Relaxed structures from a DFT study of an O vacancy near the interface of SiO2 on the polar faces of Al0.25Ga0.75N

They can include metastable forms and reference structures, such as a clean host or a free molecule. Learned potentials proposed many of the starting structures, and made any amorphous part.

A periodic cell (Al20Ga59H6N75O72Si33), relaxed in r2SCAN:
265
Lattice="11.4786 0 0 -0.4415 11.4701 0 0.8757 -0.6175 24.9292" pbc="T T T"
N 2.285 8.839 0.405
N 8.513 7.204 0.489
N 4.62 11.061 0.597
N 9.429 4.175 0.683
N 6.26 4.913 0.742
N 3.325 5.772 0.732
N 0.177 6.467 0.721
N 5.44 7.929 0.746
N 7.24 1.911 0.849
N 1.058 3.417 0.841
N 10.771 9.598 0.845
N 7.799 10.337 0.83
N 1.896 0.435 0.86
N 10.387 1.148 0.92
N 4.162 2.719 0.956
Ga 8.051 5.426 1.248
Ga 10.309 7.74 1.236
Ga 4.1 9.297 1.214
Ga 6.8 0.093 1.337
Ga 3.761 0.87 1.316
Ga 11.175 4.72 1.339
Ga 1.931 7.047 1.277
Ga 7.231 8.53 1.313
Al 1.068 10.085 1.292
Ga 9.027 2.409 1.396
Ga 2.816 4.01 1.4
Al 5.046 6.181 1.421
Al 9.494 10.875 1.435
Al 0.607 1.676 1.456
Ga 5.939 3.189 1.493
N 8.053 5.465 3.242
N 10.289 7.741 3.216
N 4.114 9.238 3.225
N 1.119 10.001 3.201
N 6.788 0.101 3.292
N 3.741 0.872 3.286
N 0.64 1.662 3.318
N 8.989 2.42 3.342
N 2.824 4.018 3.346
N 11.187 4.707 3.285
N 5.027 6.225 3.309
N 1.986 7.032 3.266
N 7.178 8.502 3.266
N 9.458 10.813 3.308
N 5.931 3.22 3.409
Ga 1.964 0.348 3.879
Ga 10.338 1.141 3.929
Ga 4.138 2.675 3.938
Ga 1.051 3.454 3.942
Ga 9.409 4.225 3.922
Al 6.342 4.986 3.932
Al 3.275 5.762 3.915
Ga 0.177 6.499 3.877
Ga 8.531 7.238 3.896
Al 5.44 8.004 3.87
Al 2.396 8.776 3.891
Ga 10.795 9.52 3.865
Ga 7.675 10.29 3.918
Ga 4.587 11.034 3.914
Ga 7.225 1.885 3.964
N 1.952 0.354 5.824
N 6.343 4.983 5.825
N 3.244 5.769 5.817
N 5.429 8.041 5.784
N 2.416 8.753 5.817
N 10.79 9.527 5.814
N 10.334 1.126 5.864
N 7.206 1.849 5.902
N 4.129 2.664 5.881
N 1.01 3.458 5.876
N 9.457 4.226 5.872
N 0.199 6.464 5.853
N 8.539 7.258 5.852
N 7.637 10.323 5.876
N 4.613 11.021 5.883
Al 1.939 6.995 6.426
Al 6.779 0.099 6.485
Ga 3.714 0.854 6.477
Ga 0.631 1.637 6.474
Ga 8.994 2.41 6.457
Ga 5.912 3.197 6.49
Ga 2.795 3.971 6.458
Al 11.198 4.709 6.454
Ga 8.097 5.475 6.521
Ga 5.025 6.259 6.503
Ga 10.318 7.756 6.462
Ga 7.19 8.518 6.499
Al 4.155 9.268 6.455
Ga 1.07 10.046 6.46
Ga 9.445 10.794 6.451
N 11.197 4.676 8.341
N 1.941 6.97 8.329
N 6.773 0.115 8.383
N 3.685 0.895 8.434
N 0.664 1.586 8.419
N 8.99 2.392 8.378
N 5.879 3.234 8.446
N 2.824 3.926 8.395
N 10.292 7.78 8.412
N 4.192 9.24 8.369
N 1.081 10.105 8.427
N 9.453 10.776 8.389
N 8.05 5.451 8.475
N 5.074 6.254 8.501
N 7.148 8.488 8.467
Al 4.13 2.683 8.945
Ga 0.131 6.471 8.949
Ga 2.394 8.769 8.921
Ga 10.324 1.111 8.977
Ga 7.221 1.915 9.027
Ga 1.045 3.399 9.041
Ga 9.431 4.172 9.022
Ga 3.287 5.693 9.034
Ga 7.672 10.29 9.005
Ga 4.572 11.051 9.031
Al 1.972 0.379 9.055
Al 6.333 4.957 9.136
Ga 8.53 7.248 9.109
Ga 10.792 9.546 9.08
Al 5.435 8.015 9.154
N 4.098 2.731 10.782
N 10.313 1.123 10.882
N 9.445 4.105 10.933
N 0.166 6.491 10.877
N 2.373 8.693 10.857
N 7.705 10.292 10.924
N 2.005 0.395 11.009
N 7.265 1.916 10.98
N 1.004 3.312 10.988
N 3.214 5.726 11.022
N 4.542 11.025 11.019
N 6.325 4.933 11.1
N 8.55 7.244 11.052
N 10.84 9.581 11.082
Al 1.888 6.959 11.191
N 5.354 8.079 11.15
Ga 6.803 0.113 11.526
Ga 3.821 1.007 11.527
Ga 11.209 4.674 11.527
Ga 9.444 10.834 11.539
Al 0.561 1.543 11.57
Al 9.031 2.371 11.561
Ga 5.83 3.082 11.578
Ga 1.191 10.056 11.579
Ga 2.76 3.895 11.655
Ga 8.17 5.407 11.664
Ga 7.23 8.539 11.687
Al 3.956 9.338 11.663
Ga 4.984 6.214 11.808
Ga 10.343 7.743 11.751
O 5.065 1.934 13.024
O 2.686 9.737 13.117
O 11.716 0.952 13.187
H 2.812 3.788 13.173
O 6.942 -0.078 13.298
O 9.309 2.124 13.254
O 11.381 5.123 13.273
H 10.547 7.853 13.266
O 8.683 5.229 13.383
O 7.532 8.901 13.459
O 4.981 6.018 13.636
O 9.089 11.026 13.738
Si 10.295 1.07 13.962
Si 7.505 10.396 14.042
Si 10.072 5.214 14.196
Si 5.187 2.219 14.64
O 3.239 7.655 14.619
Si 2.994 9.243 14.685
O 6.362 3.363 14.768
O 4.398 9.978 14.934
Si 4.121 6.325 14.966
O 3.704 2.662 15.115
O 10.141 3.981 15.236
O 2.989 5.185 15.245
O 10.074 6.529 15.18
O 10.611 1.433 15.503
O 5.579 0.965 15.572
O 6.925 10.454 15.565
O 1.135 3.208 15.69
Si 2.678 3.698 15.81
O 1.863 9.517 15.811
O 7.727 5.553 15.889
Si 5.373 10.867 15.87
Si 11.049 2.927 16.023
Si 7.1 4.036 16.061
O 5.013 6.554 16.344
Si 8.919 6.634 16.289
O 8.604 8.231 16.526
O 10.886 9.634 16.642
O 8.114 2.973 16.74
O 5.898 4.233 17.136
Si 0.935 9.35 17.149
O 2.993 3.703 17.373
Si 9.441 9.36 17.353
O 4.907 10.496 17.366
O 10.598 3.025 17.59
O 8.576 10.706 17.646
Si 5.554 5.723 17.669
O 9.435 6.141 17.746
O 1.016 7.874 17.869
Si 9.039 2.929 18.083
O 1.421 10.473 18.236
O 6.883 6.239 18.499
Si 3.095 4.54 18.729
O 4.35 5.573 18.729
O 9.855 8.874 18.848
O 8.84 1.551 18.883
O 1.771 5.459 18.902
Si 8.398 5.744 18.929
Si 4.913 10.942 18.922
Si 8.443 -0.002 18.982
O 4.457 0.819 19.086
O 8.547 4.13 19.071
O 6.872 -0.124 19.219
Si 1.341 6.988 19.216
Si 1.675 -0.452 19.769
O 3.331 3.365 19.801
O 4.427 9.66 19.82
O 2.605 7.711 19.914
O 2.115 1.082 20.022
Si 3.586 1.793 20.07
O 11.561 6.832 20.25
Si 9.94 9.805 20.185
O 11.168 10.843 20.168
O 8.884 6.465 20.289
O 8.642 10.744 20.285
Si 3.229 8.979 20.691
O 2.091 10.12 20.801
Si 10.178 7.089 21.049
O 10.053 8.682 21.319
O 4.412 1.87 21.45
O 5.733 -0.302 22.151
O 3.533 8.429 22.209
Si 5.288 1.173 22.596
O 10.095 6.444 22.565
O 5.341 4.25 23.212
O 5.912 8.494 23.24
O 6.491 1.989 23.315
O 11.589 4.301 23.324
O 2.935 5.36 23.25
O 1.267 7.521 23.345
O 10.258 1.956 23.358
O 8.834 4.128 23.387
O 7.412 6.223 23.424
O 1.56 0.933 23.508
O 8.682 8.331 23.541
Si 2.579 8.421 23.537
Ga 5.975 10.264 23.542
O 7.702 10.842 23.542
O 2.107 9.97 23.589
O 10.315 10.374 23.581
Ga 7.038 3.781 23.695
Ga 1.194 5.711 23.688
Si 8.953 6.752 23.68
O 4.141 0.788 23.753
Si 10.271 3.497 23.793
Ga 11.295 0.603 23.87
Si 4.408 5.371 23.859
Si 6.056 7.072 23.905
Si 2.755 0.027 24.036
Si 8.857 9.853 23.983
H 1.932 2.757 24.746
H 11.592 9.036 24.75
H 8.064 1.281 24.752
H 5.119 2.143 24.871

A periodic cell (Al20Ga59H6N75O72Si33, charge +2), relaxed in r2SCAN:
265
Lattice="11.4786 0 0 -0.4415 11.4701 0 0.8757 -0.6175 24.9292" pbc="T T T"
N 1.526 4.013 0.224
N 8.53 7.092 0.441
N 2.323 8.857 0.368
N 5.557 7.959 0.637
N 4.632 11.067 0.578
N 9.558 4.135 0.676
N 6.281 4.897 0.701
N 0.175 6.577 0.686
N 1.956 0.446 0.827
N 7.3 1.896 0.816
N 3.311 5.823 0.841
N 10.795 9.611 0.824
N 7.81 10.285 0.805
N 10.382 1.106 0.853
N 4.237 2.669 0.988
Ga 11.332 4.787 1.21
Ga 4.138 9.281 1.159
Ga 6.824 0.076 1.324
Ga 8.12 5.365 1.299
Al 5.072 6.232 1.34
Ga 1.928 7.128 1.303
Ga 10.304 7.758 1.256
Al 1.112 10.058 1.274
Ga 3.808 0.836 1.381
Ga 9.075 2.392 1.403
Ga 7.33 8.471 1.351
Al 9.485 10.831 1.415
Al 0.562 1.396 1.507
Ga 6.005 3.157 1.493
Ga 2.963 3.967 1.542
N 11.272 4.684 3.172
N 8.094 5.434 3.237
N 5.068 6.228 3.245
N 10.305 7.733 3.212
N 4.154 9.217 3.176
N 1.148 10.004 3.177
N 6.823 0.091 3.268
N 3.776 0.852 3.311
N 0.668 1.652 3.29
N 9.029 2.404 3.323
N 2.004 7.046 3.268
N 7.223 8.478 3.266
N 9.486 10.803 3.281
N 5.971 3.212 3.392
N 2.865 3.989 3.405
Ga 2.009 0.325 3.915
Ga 9.48 4.205 3.9
Al 6.367 4.981 3.931
Al 3.314 5.78 3.91
Ga 0.209 6.487 3.87
Ga 8.566 7.217 3.927
Al 5.472 7.992 3.869
Al 2.432 8.781 3.894
Ga 10.824 9.512 3.874
Ga 7.705 10.28 3.929
Ga 4.632 11.004 3.924
Ga 10.347 1.118 3.957
Ga 7.262 1.873 3.973
Ga 4.199 2.644 3.988
Ga 1.075 3.446 3.953
N 1.974 0.351 5.829
N 9.5 4.218 5.839
N 6.369 4.979 5.811
N 3.277 5.768 5.799
N 0.223 6.45 5.828
N 5.455 8.034 5.769
N 2.446 8.757 5.804
N 10.818 9.52 5.806
N 10.364 1.115 5.863
N 7.238 1.842 5.893
N 4.164 2.653 5.898
N 1.032 3.447 5.864
N 8.567 7.246 5.855
N 7.666 10.316 5.868
N 4.644 11.01 5.875
Al 1.967 6.993 6.422
Al 6.808 0.092 6.498
Ga 3.744 0.841 6.501
Ga 0.657 1.631 6.501
Ga 9.025 2.407 6.468
Ga 5.947 3.195 6.511
Ga 2.822 3.971 6.467
Al 11.227 4.703 6.468
Ga 8.126 5.461 6.527
Ga 5.053 6.254 6.518
Ga 10.349 7.747 6.475
Ga 7.214 8.51 6.512
Al 4.183 9.259 6.467
Ga 1.095 10.038 6.482
Ga 9.473 10.781 6.471
N 11.217 4.674 8.341
N 1.959 6.968 8.311
N 6.793 0.112 8.383
N 3.704 0.889 8.437
N 0.684 1.584 8.427
N 9.012 2.391 8.376
N 5.9 3.232 8.448
N 2.839 3.925 8.391
N 10.317 7.777 8.411
N 4.212 9.236 8.368
N 1.101 10.102 8.431
N 9.475 10.771 8.392
N 8.071 5.444 8.467
N 5.093 6.251 8.496
N 7.169 8.485 8.463
Ga 2.413 8.761 8.935
Ga 10.342 1.106 8.997
Ga 7.241 1.912 9.04
Al 4.146 2.681 8.953
Ga 9.452 4.17 9.039
Ga 3.301 5.695 9.043
Ga 0.156 6.469 8.965
Ga 7.693 10.286 9.02
Ga 4.591 11.046 9.047
Al 1.991 0.375 9.081
Ga 1.061 3.399 9.063
Al 6.35 4.956 9.149
Ga 8.552 7.243 9.115
Ga 10.814 9.543 9.106
Al 5.453 8.013 9.164
N 4.106 2.733 10.781
N 10.322 1.122 10.892
N 9.454 4.107 10.942
N 0.182 6.49 10.886
N 2.386 8.689 10.86
N 7.72 10.292 10.929
N 2.017 0.398 11.022
N 7.273 1.918 10.983
N 1.01 3.314 11.002
N 3.225 5.728 11.017
N 8.564 7.243 11.049
N 4.55 11.026 11.022
N 6.33 4.937 11.105
N 5.366 8.081 11.145
N 10.856 9.583 11.095
Al 1.901 6.96 11.221
Ga 6.814 0.111 11.528
Ga 3.833 1.014 11.55
Al 0.57 1.54 11.592
Al 9.039 2.372 11.572
Ga 5.835 3.084 11.587
Ga 11.215 4.677 11.554
Ga 1.208 10.056 11.619
Ga 9.457 10.833 11.571
Ga 2.773 3.897 11.659
Ga 8.175 5.41 11.672
Ga 7.241 8.537 11.69
Al 3.967 9.339 11.663
Ga 4.989 6.222 11.819
Ga 10.355 7.743 11.765
O 5.05 1.936 13.023
O 2.634 9.752 13.11
O 11.708 0.941 13.201
H 2.823 3.809 13.176
O 6.928 -0.086 13.296
O 9.306 2.124 13.261
O 11.354 5.15 13.292
H 10.55 7.858 13.28
O 8.655 5.242 13.395
O 7.534 8.894 13.459
O 4.944 6.078 13.646
O 9.077 11.024 13.735
Si 10.286 1.069 13.976
Si 7.49 10.388 14.042
Si 10.041 5.232 14.215
Si 5.155 2.233 14.642
O 3.17 7.682 14.648
Si 2.931 9.272 14.692
O 6.315 3.392 14.768
O 4.341 10.008 14.914
Si 4.067 6.354 14.973
O 3.665 2.663 15.106
O 10.101 3.992 15.243
O 2.948 5.193 15.216
O 10.028 6.546 15.204
O 10.582 1.438 15.517
O 5.565 0.981 15.565
O 6.887 10.442 15.554
O 1.094 3.217 15.675
Si 2.635 3.709 15.786
O 1.788 9.578 15.801
Si 5.34 10.877 15.844
O 7.673 5.577 15.905
Si 11.012 2.939 16.026
Si 7.046 4.059 16.067
Si 8.862 6.659 16.3
O 4.943 6.567 16.364
O 8.532 8.252 16.535
O 10.783 9.693 16.63
O 8.066 2.999 16.742
O 5.844 4.247 17.145
Si 0.834 9.402 17.119
O 4.871 10.508 17.342
O 2.943 3.725 17.351
Si 9.349 9.396 17.354
O 10.557 3.045 17.594
Si 5.479 5.729 17.684
O 8.462 10.726 17.661
O 9.365 6.185 17.773
O 0.905 7.912 17.809
Si 8.997 2.954 18.078
O 1.294 10.504 18.245
O 6.805 6.243 18.534
Si 2.99 4.569 18.701
O 4.27 5.569 18.743
Si 5.269 -0.468 18.873
O 8.796 1.582 18.89
O 1.66 5.492 18.85
Si 8.325 5.754 18.935
O 9.779 8.921 18.859
Si 8.341 0.048 18.979
O 4.33 0.86 18.998
O 8.5 4.146 19.081
Si 1.259 7.032 19.142
O 6.765 -0.018 19.225
Si 1.571 -0.457 19.786
O 3.15 3.386 19.787
O 2.563 7.731 19.788
O 4.345 9.737 19.8
Si 3.484 1.823 20.006
O 2.043 1.062 20.087
O 11.504 6.95 20.234
Si 9.821 9.851 20.193
O 11.07 10.865 20.24
O 8.821 6.445 20.326
O 8.523 10.787 20.294
Si 3.156 8.979 20.607
O 1.977 10.069 20.788
Si 10.106 7.154 21.01
O 4.402 1.942 21.342
O 9.857 8.719 21.342
O 3.493 8.37 22.099
O 5.678 -0.213 22.158
Si 5.263 1.294 22.509
O 10.133 6.52 22.557
O 6.537 2.131 23.132
O 5.722 8.492 23.234
O 10.258 1.991 23.329
O 11.656 4.353 23.301
O 2.802 5.565 23.285
O 7.343 6.067 23.329
O 1.201 7.719 23.34
O 4.915 4.06 23.489
O 9.02 4.374 23.503
Si 2.627 8.456 23.465
O 2.325 10.052 23.523
Ga 5.872 10.313 23.519
O 10.223 10.295 23.535
O 7.632 10.802 23.539
O 1.523 0.935 23.575
Ga 1.046 5.923 23.637
Si 9.025 6.063 23.634
O 8.307 8.225 23.604
O 4.116 0.997 23.708
Ga 11.235 0.538 23.793
Si 10.411 3.501 23.817
Ga 6.716 3.854 23.772
Si 6.8 7.545 23.857
Si 2.814 0.095 24.002
Si 8.766 9.782 23.959
Si 3.623 4.608 24.223
H 2.143 2.629 24.521
H 8.129 1.282 24.72
H 11.636 8.992 24.725
H 5.057 2.071 24.904

A periodic cell (Al20Ga59H6N75O72Si33, charge +1, net moment 1 μB), relaxed in r2SCAN:
265
Lattice="11.4786 0 0 -0.4415 11.4701 0 0.8757 -0.6175 24.9292" pbc="T T T"
N 8.555 7.085 0.45
N 2.298 8.844 0.402
N 5.58 7.974 0.636
N 4.611 11.056 0.58
N 9.524 4.122 0.684
N 6.305 4.901 0.715
N 0.201 6.448 0.739
N 7.284 1.888 0.836
N 3.374 5.861 0.807
N 10.78 9.567 0.849
N 7.814 10.298 0.828
N 1.896 0.479 0.871
N 10.371 1.087 0.877
N 4.251 2.661 0.986
Ga 4.123 9.267 1.156
Ga 6.804 0.07 1.331
Ga -0.119 4.61 1.267
Ga 8.129 5.359 1.317
Al 5.101 6.241 1.341
Ga 1.945 7.081 1.302
Ga 10.344 7.696 1.263
Al 1.082 10.083 1.285
Ga 3.771 0.84 1.365
Ga 9.063 2.37 1.41
Ga 2.922 3.978 1.406
Ga 7.35 8.478 1.351
Al 9.501 10.826 1.437
Al 0.545 1.62 1.503
Ga 6.001 3.164 1.499
N 11.238 4.679 3.249
N 10.305 7.715 3.226
N 4.147 9.206 3.182
N 1.138 9.986 3.193
N 6.807 0.08 3.279
N 3.756 0.841 3.307
N 0.642 1.617 3.343
N 9.014 2.391 3.339
N 2.836 3.98 3.321
N 8.087 5.427 3.257
N 5.07 6.223 3.252
N 2.001 7.026 3.276
N 7.221 8.468 3.272
N 9.474 10.786 3.305
N 5.959 3.208 3.402
Ga 1.981 0.314 3.905
Ga 4.167 2.646 3.945
Ga 1.065 3.422 3.942
Ga 9.462 4.189 3.922
Al 6.359 4.974 3.933
Al 3.304 5.753 3.877
Ga 0.205 6.471 3.877
Ga 8.564 7.208 3.929
Al 5.466 7.984 3.866
Al 2.423 8.764 3.887
Ga 10.818 9.497 3.876
Ga 7.695 10.27 3.929
Ga 4.611 10.999 3.916
Ga 10.34 1.103 3.964
Ga 7.246 1.864 3.973
N 1.966 0.335 5.835
N 6.36 4.969 5.818
N 3.268 5.747 5.785
N 0.216 6.442 5.847
N 5.447 8.025 5.773
N 2.438 8.741 5.808
N 10.807 9.507 5.817
N 10.346 1.103 5.882
N 7.222 1.831 5.9
N 4.147 2.647 5.875
N 1.029 3.436 5.87
N 9.482 4.205 5.865
N 8.558 7.236 5.865
N 7.653 10.304 5.877
N 4.632 11 5.877
Al 1.961 6.977 6.413
Al 6.794 0.081 6.494
Ga 3.731 0.836 6.484
Ga 0.647 1.619 6.49
Ga 9.009 2.393 6.472
Ga 5.928 3.183 6.496
Ga 2.812 3.957 6.458
Al 11.22 4.69 6.463
Ga 8.115 5.451 6.53
Ga 5.04 6.242 6.504
Ga 10.341 7.736 6.476
Ga 7.205 8.499 6.51
Al 4.173 9.25 6.46
Ga 1.088 10.025 6.475
Ga 9.462 10.769 6.471
N 11.209 4.662 8.344
N 1.954 6.955 8.313
N 6.784 0.102 8.386
N 3.695 0.882 8.434
N 0.674 1.573 8.427
N 8.999 2.38 8.386
N 5.888 3.222 8.444
N 2.832 3.915 8.39
N 10.307 7.766 8.418
N 4.204 9.227 8.368
N 1.092 10.09 8.433
N 9.464 10.759 8.399
N 8.06 5.436 8.477
N 5.083 6.242 8.495
N 7.159 8.475 8.468
Al 4.137 2.671 8.947
Ga 2.405 8.751 8.926
Ga 10.332 1.097 8.991
Ga 7.228 1.904 9.036
Ga 9.442 4.161 9.036
Ga 3.295 5.682 9.036
Ga 0.148 6.456 8.956
Ga 7.681 10.276 9.018
Ga 4.581 11.039 9.039
Al 1.982 0.366 9.068
Ga 1.054 3.387 9.055
Al 6.34 4.946 9.142
Ga 8.542 7.235 9.116
Ga 10.806 9.532 9.098
Al 5.444 8.003 9.158
N 4.099 2.723 10.78
N 10.313 1.114 10.892
N 9.446 4.099 10.944
N 0.174 6.481 10.882
N 2.379 8.68 10.858
N 7.71 10.284 10.933
N 2.007 0.388 11.018
N 7.264 1.91 10.985
N 1.004 3.304 11
N 3.218 5.717 11.017
N 4.543 11.018 11.021
N 6.322 4.928 11.104
N 8.555 7.237 11.055
N 5.359 8.073 11.146
N 10.847 9.573 11.094
Al 1.894 6.95 11.204
Ga 6.805 0.105 11.529
Ga 3.821 1.002 11.537
Ga 11.209 4.668 11.545
Al 0.561 1.531 11.587
Al 9.03 2.364 11.569
Ga 5.827 3.076 11.584
Ga 1.2 10.047 11.605
Ga 9.449 10.825 11.556
Ga 2.765 3.888 11.656
Ga 8.167 5.402 11.669
Ga 7.232 8.53 11.695
Al 3.959 9.33 11.657
Ga 4.982 6.213 11.812
Ga 10.349 7.734 11.759
O 5.046 1.941 13.03
O 2.64 9.748 13.108
O 11.7 0.934 13.2
H 2.821 3.794 13.174
O 6.92 -0.083 13.3
O 9.299 2.119 13.26
O 11.351 5.14 13.287
H 10.546 7.848 13.275
O 8.651 5.239 13.394
O 7.514 8.896 13.467
O 4.942 6.071 13.642
O 9.066 11.021 13.755
Si 10.278 1.063 13.975
Si 7.477 10.39 14.052
Si 10.039 5.23 14.208
Si 5.156 2.241 14.645
O 3.181 7.687 14.649
Si 2.934 9.275 14.689
O 6.318 3.398 14.771
O 4.335 10.02 14.928
Si 4.074 6.357 14.971
O 3.671 2.676 15.123
O 10.102 3.994 15.243
O 2.951 5.203 15.227
O 10.032 6.545 15.195
O 10.585 1.442 15.514
O 5.565 0.992 15.574
O 6.872 10.446 15.566
O 1.098 3.223 15.679
Si 2.638 3.72 15.799
O 1.788 9.576 15.796
O 7.679 5.581 15.902
Si 5.328 10.889 15.863
Si 11.015 2.941 16.023
Si 7.051 4.065 16.068
Si 8.87 6.662 16.295
O 4.96 6.576 16.355
O 8.543 8.257 16.528
O 10.796 9.694 16.633
O 8.07 3.003 16.742
O 5.85 4.256 17.147
Si 0.847 9.403 17.123
O 2.936 3.742 17.367
Si 9.361 9.4 17.352
O 4.844 10.535 17.36
O 10.562 3.048 17.591
Si 5.494 5.743 17.679
O 8.481 10.736 17.652
O 9.378 6.186 17.765
O 0.922 7.915 17.814
Si 9.002 2.96 18.078
O 1.314 10.508 18.241
O 6.822 6.256 18.522
Si 3.01 4.589 18.716
O 4.284 5.597 18.736
Si 5.274 -0.462 18.904
O 8.802 1.588 18.888
O 1.686 5.515 18.878
Si 8.339 5.765 18.934
O 9.778 8.921 18.855
Si 8.357 0.05 18.974
O 4.357 0.876 19.068
O 8.507 4.155 19.076
O 6.782 -0.025 19.21
Si 1.267 7.052 19.164
Si 1.576 -0.424 19.773
O 3.198 3.414 19.802
O 2.543 7.782 19.826
O 4.358 9.739 19.825
O 2.012 1.114 20.026
Si 3.473 1.842 20.043
O 11.499 6.953 20.227
Si 9.831 9.85 20.192
O 11.078 10.865 20.214
O 8.828 6.458 20.318
O 8.536 10.791 20.288
Si 3.151 9.021 20.652
O 2.008 10.155 20.801
Si 10.112 7.155 21.025
O 9.872 8.724 21.339
O 4.303 1.936 21.432
O 5.734 -0.19 22.132
O 3.455 8.43 22.147
Si 5.225 1.269 22.551
O 10.134 6.517 22.551
O 6.414 2.176 23.221
O 5.741 8.494 23.215
O 10.259 1.987 23.329
O 11.647 4.35 23.293
O 5.154 4.503 23.283
O 2.91 5.801 23.281
O 7.406 6.105 23.331
O 1.143 7.666 23.398
O 1.518 0.919 23.537
O 9.013 4.362 23.491
Si 2.576 8.404 23.517
Ga 5.867 10.315 23.522
O 10.214 10.312 23.529
Si 9.059 6.061 23.65
O 8.321 8.269 23.613
O 2.199 9.992 23.616
O 7.622 10.833 23.578
O 4.122 0.857 23.74
Ga 1.126 5.848 23.702
Ga 11.24 0.544 23.834
Si 10.414 3.49 23.833
Ga 6.8 3.923 23.755
Si 6.827 7.564 23.857
Si 2.759 0.052 24.046
Si 8.766 9.814 23.986
Si 3.801 4.753 24.086
H 2.383 2.725 24.18
H 8.115 1.27 24.741
N 2.732 3.494 24.745
H 11.621 8.951 24.751
H 5.141 2.049 24.9
